Computed values

With DFT-PBE, we obtain for neutral S on the Ge site (SGe) in a sheet of germanium(II) sulfide (32 atoms/cell) (remark: doubtful) an IP of 4.97 eV. Calculations on a 2D form of BiSnSbTe₄ (space group R3m) (1 ML) with rev-vdW-DF2 yield an IP of 5.17 eV. Experiment gives Na3Sb (P63/mmc) an ionisation energy of 3.1 eV (film, photoelectric threshold energy, photoemission threshold). Calculations on Na3As-type trisodium antimonide(0001) (14.2 Å thick film) with DFT-PBE yield an IP of 2.85 eV. Calculations on the (110) surface of Rb2KCrF6 (space group Fm-3m) (9.5 Å film) with DFT-PBE yield an IP of 4.15 eV.